Simulation summary

tetragonal Mg₂Si (magnesium silicide) (space group P4₂/mnm, #136)
functional: r2SCAN
net magnetization: 0.00 μB/atom

RbBa3O2 (space group Cmcm), (010) surface
functional: r2SCAN
specific surface energy: 0.13 J m⁻²